Relaxed structures from a DFT study of these cases:
- tris(acetylacetonato)rhodium adsorbed on bare Ru(0001)
- the reaction Rh(acac)3 → Rh(acac)2* + acac* (Rh(acac)3 = tris(acetylacetonato)rhodium) on bare Ru(0001)
- the reaction Rh(acac)3 → C15H20O6Rh* + H* (by C-H scission; Rh(acac)3 = tris(acetylacetonato)rhodium) on bare Ru(0001)

They can include metastable forms and reference structures, such as a clean host or a free molecule. Learned potentials proposed many of the starting structures, and made any amorphous part.

A slab (C15H21O6RhRu100), relaxed in r2SCAN+rVV10 with the first 50 atoms held:
143
Lattice="13.485 0 0 -6.7425 11.6784 0 0 0 30" pbc="T T F"
Ru 0 1.557 6
Ru 2.697 1.557 6
Ru 5.394 1.557 6
Ru 8.091 1.557 6
Ru 10.788 1.557 6
Ru -1.348 3.893 6
Ru 1.348 3.893 6
Ru 4.045 3.893 6
Ru 6.742 3.893 6
Ru 9.44 3.893 6
Ru -2.697 6.228 6
Ru 0 6.228 6
Ru 2.697 6.228 6
Ru 5.394 6.228 6
Ru 8.091 6.228 6
Ru -4.045 8.564 6
Ru -1.348 8.564 6
Ru 1.348 8.564 6
Ru 4.045 8.564 6
Ru 6.742 8.564 6
Ru -5.394 10.9 6
Ru -2.697 10.9 6
Ru 0 10.9 6
Ru 2.697 10.9 6
Ru 5.394 10.9 6
Ru 1.348 0.779 8.126
Ru 4.045 0.779 8.126
Ru 6.742 0.779 8.126
Ru 9.44 0.779 8.126
Ru 12.136 0.779 8.126
Ru 0 3.114 8.126
Ru 2.697 3.114 8.126
Ru 5.394 3.114 8.126
Ru 8.091 3.114 8.126
Ru 10.788 3.114 8.126
Ru -1.348 5.45 8.126
Ru 1.348 5.45 8.126
Ru 4.045 5.45 8.126
Ru 6.742 5.45 8.126
Ru 9.44 5.45 8.126
Ru -2.697 7.786 8.126
Ru 0 7.786 8.126
Ru 2.697 7.786 8.126
Ru 5.394 7.786 8.126
Ru 8.091 7.786 8.126
Ru -4.045 10.121 8.126
Ru -1.348 10.121 8.126
Ru 1.348 10.121 8.126
Ru 4.045 10.121 8.126
Ru 6.742 10.121 8.126
Ru 5.384 1.558 10.249
Ru -1.338 3.893 10.22
Ru 4.048 3.891 10.249
Ru 6.733 3.894 10.243
Ru -2.693 6.215 10.234
Ru 2.696 6.233 10.25
Ru -1.337 8.553 10.241
Ru 1.362 8.571 10.248
Ru 0.009 10.908 10.231
Ru 2.701 10.9 10.245
Ru 5.399 10.895 10.249
Ru -0.004 1.558 10.261
Ru 2.693 1.558 10.259
Ru 8.086 1.558 10.254
Ru 10.788 1.551 10.264
Ru 1.347 3.891 10.263
Ru 9.439 3.893 10.263
Ru -0.01 6.221 10.252
Ru 5.393 6.229 10.251
Ru 8.082 6.231 10.251
Ru -4.063 8.574 10.253
Ru 4.05 8.56 10.256
Ru 6.742 8.563 10.253
Ru -5.398 10.903 10.258
Ru -2.706 10.899 10.254
Ru 1.297 0.812 12.325
Ru 6.772 0.792 12.34
Ru 9.469 0.775 12.313
Ru 12.127 0.766 12.299
Ru -0.009 3.134 12.293
Ru 8.089 3.145 12.31
Ru 10.804 3.12 12.312
Ru 2.704 3.156 12.298
Ru 5.386 3.162 12.293
Ru 1.356 5.419 12.299
Ru 4.045 5.444 12.304
Ru 9.406 5.438 12.288
Ru 6.734 5.453 12.307
Ru -2.697 7.771 12.256
Ru 0.05 7.762 12.332
Ru 2.731 7.801 12.295
Ru 5.395 7.78 12.311
Ru 8.049 7.769 12.291
Ru -4.058 10.091 12.339
Ru -1.295 10.097 12.261
Ru 1.398 10.118 12.28
Ru 4.06 10.124 12.305
Ru 6.707 10.106 12.293
Ru 4.029 0.794 12.356
Ru -1.392 5.492 12.374
H 9.465 2.362 13.381
C -1.537 6.475 14.332
O -2.48 7.536 14.254
O -1.073 10.276 14.331
H 0.897 0.478 14.377
H 0.605 6.178 14.448
C -0.135 6.998 14.446
C -1.169 11.623 14.406
C 4.276 0.575 14.511
C 6.785 0.681 14.522
O -3.855 10.23 14.482
C -3.719 11.574 14.493
H 7.637 0.118 14.89
H 4.273 1.573 14.937
H 6.701 1.691 14.911
C 1.814 0.616 15.006
H 1.99 1.681 15.143
H 10.507 5.138 15.227
H 2.303 7.389 15.347
H -1.292 4.623 15.407
C -1.958 5.487 15.404
C 0.207 7.869 15.537
Rh -2.346 9.17 15.467
H 1.938 9.074 15.759
C 1.644 8.035 15.928
H 1.518 0.15 15.954
O -0.627 8.484 16.267
H -1.925 5.973 16.389
O -3.641 8.102 16.531
O -2.247 10.68 16.791
H 1.755 7.832 16.995
H 7.386 7.56 17.301
C -4.256 8.582 17.535
C -3.04 10.754 17.786
H 3.733 1.196 17.972
C 8.153 7.684 18.069
C -4.016 9.821 18.146
H 8.57 6.695 18.265
C 3.881 0.32 18.609
H 4.908 0.363 18.975
H 7.698 8.078 18.975
H -4.622 10.061 19.007
H 3.193 0.362 19.449

A slab (C15H21O6RhRu100), relaxed in r2SCAN+rVV10 with the first 50 atoms held:
143
Lattice="13.485 0 0 -6.7425 11.6784 0 0 0 30" pbc="T T F"
Ru 0 1.557 6
Ru 2.697 1.557 6
Ru 5.394 1.557 6
Ru 8.091 1.557 6
Ru 10.788 1.557 6
Ru -1.348 3.893 6
Ru 1.348 3.893 6
Ru 4.045 3.893 6
Ru 6.742 3.893 6
Ru 9.44 3.893 6
Ru -2.697 6.228 6
Ru 0 6.228 6
Ru 2.697 6.228 6
Ru 5.394 6.228 6
Ru 8.091 6.228 6
Ru -4.045 8.564 6
Ru -1.348 8.564 6
Ru 1.348 8.564 6
Ru 4.045 8.564 6
Ru 6.742 8.564 6
Ru -5.394 10.9 6
Ru -2.697 10.9 6
Ru 0 10.9 6
Ru 2.697 10.9 6
Ru 5.394 10.9 6
Ru 1.348 0.779 8.126
Ru 4.045 0.779 8.126
Ru 6.742 0.779 8.126
Ru 9.44 0.779 8.126
Ru 12.136 0.779 8.126
Ru 0 3.114 8.126
Ru 2.697 3.114 8.126
Ru 5.394 3.114 8.126
Ru 8.091 3.114 8.126
Ru 10.788 3.114 8.126
Ru -1.348 5.45 8.126
Ru 1.348 5.45 8.126
Ru 4.045 5.45 8.126
Ru 6.742 5.45 8.126
Ru 9.44 5.45 8.126
Ru -2.697 7.786 8.126
Ru 0 7.786 8.126
Ru 2.697 7.786 8.126
Ru 5.394 7.786 8.126
Ru 8.091 7.786 8.126
Ru -4.045 10.121 8.126
Ru -1.348 10.121 8.126
Ru 1.348 10.121 8.126
Ru 4.045 10.121 8.126
Ru 6.742 10.121 8.126
Ru 8.081 1.564 10.25
Ru -1.357 3.896 10.237
Ru 1.354 3.886 10.246
Ru 4.042 3.894 10.249
Ru 0.003 6.233 10.247
Ru 8.092 6.204 10.229
Ru -4.035 8.574 10.236
Ru 4.042 8.571 10.242
Ru 6.722 8.572 10.232
Ru 5.386 10.902 10.249
Ru -0.001 1.561 10.268
Ru 2.699 1.558 10.261
Ru 5.386 1.551 10.254
Ru 10.787 1.558 10.25
Ru 6.742 3.884 10.266
Ru 9.435 3.886 10.26
Ru -2.695 6.232 10.275
Ru 2.708 6.236 10.257
Ru 5.391 6.232 10.255
Ru -1.348 8.567 10.254
Ru 1.34 8.568 10.252
Ru -5.395 10.907 10.257
Ru -2.699 10.899 10.263
Ru 0 10.901 10.254
Ru 2.682 10.9 10.254
Ru 8.075 7.711 12.23
Ru 1.36 0.814 12.303
Ru 4.059 0.781 12.303
Ru 6.737 0.779 12.308
Ru 9.43 0.764 12.302
Ru 12.104 0.783 12.288
Ru -0.039 3.116 12.325
Ru 2.743 3.095 12.296
Ru 5.374 3.105 12.304
Ru 8.075 3.084 12.304
Ru 10.764 3.06 12.284
Ru -1.32 5.402 12.295
Ru 1.413 5.427 12.317
Ru 4.08 5.415 12.29
Ru 6.755 5.415 12.304
Ru 9.451 5.407 12.345
Ru -2.735 7.803 12.306
Ru -0.054 7.787 12.317
Ru 2.734 7.811 12.333
Ru 5.399 7.795 12.348
Ru -4.065 10.12 12.335
Ru -1.339 10.147 12.297
Ru 1.329 10.161 12.287
Ru 4.02 10.171 12.283
Ru 6.717 10.154 12.373
O 7.395 7.2 14.103
O -0.748 4.448 14.179
H 3.108 7.927 14.27
C 1.058 6.988 14.425
O -0.146 7.461 14.362
C 6.235 7.955 14.365
O -4.573 9.742 14.419
C 1.368 5.583 14.532
C 6.448 9.41 14.479
C -5.853 10.197 14.492
H 1.533 0.575 14.647
C 0.467 4.481 14.627
Rh -4.191 7.743 14.606
O 9.568 5.754 14.684
H 10.53 3.251 14.763
C 2.143 7.934 14.87
H 1.762 8.952 14.925
H 5.59 9.924 14.905
H 2.345 5.378 14.961
H -0.166 0.29 15.131
C -5.902 11.55 15.145
H 0.257 2.469 15.318
H 5.144 6.326 15.276
H 1.927 3.087 15.395
C 0.873 3.342 15.519
C 5.502 7.327 15.53
C 10.348 5.218 15.57
C 10.22 3.739 15.701
O -2.576 8.197 15.653
H 9.171 3.469 15.848
H 4.662 7.946 15.838
H 2.517 7.619 15.85
H -5.546 11.463 16.179
C -1.97 7.31 16.336
C -2.254 5.932 16.37
H 6.189 7.244 16.382
H 10.832 3.344 16.509
H 0.72 3.655 16.56
H -0.477 8.749 16.795
H -1.665 5.345 17.062
C -0.894 7.846 17.235
H -0.108 7.109 17.399
H -1.328 8.103 18.206

A slab (C15H21O6RhRu100), relaxed in r2SCAN+rVV10 with the first 50 atoms held:
143
Lattice="13.485 0 0 -6.7425 11.6784 0 0 0 30" pbc="T T F"
Ru 0 1.557 6
Ru 2.697 1.557 6
Ru 5.394 1.557 6
Ru 8.091 1.557 6
Ru 10.788 1.557 6
Ru -1.349 3.893 6
Ru 1.348 3.893 6
Ru 4.045 3.893 6
Ru 6.742 3.893 6
Ru 9.439 3.893 6
Ru -2.697 6.229 6
Ru 0 6.229 6
Ru 2.697 6.229 6
Ru 5.394 6.229 6
Ru 8.091 6.229 6
Ru -4.046 8.564 6
Ru -1.349 8.564 6
Ru 1.348 8.564 6
Ru 4.045 8.564 6
Ru 6.742 8.564 6
Ru -5.394 10.9 6
Ru -2.697 10.9 6
Ru 0 10.9 6
Ru 2.697 10.9 6
Ru 5.394 10.9 6
Ru 1.348 0.779 8.126
Ru 4.045 0.779 8.126
Ru 6.742 0.779 8.126
Ru 9.439 0.779 8.126
Ru 12.136 0.779 8.126
Ru 0 3.114 8.126
Ru 2.697 3.114 8.126
Ru 5.394 3.114 8.126
Ru 8.091 3.114 8.126
Ru 10.788 3.114 8.126
Ru -1.349 5.45 8.126
Ru 1.348 5.45 8.126
Ru 4.045 5.45 8.126
Ru 6.742 5.45 8.126
Ru 9.439 5.45 8.126
Ru -2.697 7.786 8.126
Ru 0 7.786 8.126
Ru 2.697 7.786 8.126
Ru 5.394 7.786 8.126
Ru 8.091 7.786 8.126
Ru -4.046 10.121 8.126
Ru -1.349 10.121 8.126
Ru 1.348 10.121 8.126
Ru 4.045 10.121 8.126
Ru 6.742 10.121 8.126
Ru 2.693 1.556 10.248
Ru 5.395 1.557 10.244
Ru 8.078 1.57 10.232
Ru 10.77 1.564 10.227
Ru -0.003 6.224 10.244
Ru -4.043 8.565 10.244
Ru -1.352 8.568 10.241
Ru 1.352 8.563 10.247
Ru 2.694 10.89 10.242
Ru 0.016 1.565 10.253
Ru -1.352 3.892 10.269
Ru 1.354 3.897 10.256
Ru 4.043 3.894 10.262
Ru 6.751 3.898 10.253
Ru 9.432 3.894 10.257
Ru -2.691 6.234 10.259
Ru 2.691 6.235 10.252
Ru 5.395 6.228 10.258
Ru 8.09 6.228 10.259
Ru 4.042 8.563 10.259
Ru 6.741 8.563 10.252
Ru -5.391 10.901 10.268
Ru -2.694 10.903 10.25
Ru 0.001 10.896 10.258
Ru 5.394 10.883 10.257
Ru 12.129 0.781 12.245
Ru 4.092 0.809 12.285
Ru 6.733 0.756 12.281
Ru 9.443 0.753 12.255
Ru 2.736 3.139 12.294
Ru 5.361 3.129 12.287
Ru 10.752 3.105 12.315
Ru 4.039 5.444 12.301
Ru -1.322 5.499 12.287
Ru 1.363 5.474 12.296
Ru 6.706 5.48 12.29
Ru 9.446 5.494 12.316
Ru 5.392 7.749 12.299
Ru -2.673 7.779 12.286
Ru -0.01 7.786 12.306
Ru 2.673 7.771 12.292
Ru 8.081 7.754 12.281
Ru -3.992 10.102 12.34
Ru -1.32 10.122 12.29
Ru 1.325 10.107 12.29
Ru 6.755 10.086 12.314
Ru 1.387 0.8 12.37
Ru 0.013 3.17 12.354
Ru 4.009 10.117 12.353
Ru 8.045 3.115 12.459
H -0.469 3.65 14.175
H -3.726 9.557 14.221
O 12.379 0.776 14.302
H 9.918 5.582 14.324
C 9.079 3.539 14.449
O 7.028 10.189 14.374
C 0.007 1.467 14.47
O 10.279 2.904 14.461
C -5.431 10.977 14.497
C 1.228 0.733 14.578
O 3.868 10.529 14.598
Rh 10.358 0.882 14.656
C 7.822 2.881 14.689
H 5.398 8.317 14.694
C -0.081 2.878 14.93
H 7.008 3.553 14.943
C 9.207 4.96 14.93
H 3.674 7.955 14.906
C -4.151 10.335 14.939
H 2.081 1.258 14.989
H 8.247 5.467 15.003
C 7.604 1.541 15.138
O 8.478 0.629 15.2
H -3.362 11.042 15.183
H 5.476 1.815 15.322
H 0.865 3.25 15.315
C 4.544 8.416 15.386
H 6.05 0.141 15.557
C 4.296 9.867 15.627
C 6.271 1.193 15.734
H -0.88 2.946 15.677
H -4.377 9.69 15.794
H 9.695 4.947 15.912
H 4.786 7.88 16.302
O 10.904 1.064 16.751
H 6.331 1.357 16.816
C 4.521 10.379 16.901
C 11.198 0.024 17.396
H 4.827 9.638 17.626
C 11.512 0.238 18.856
H 12.22 1.062 18.956
H 5.168 11.027 19.34
H 10.596 0.54 19.369
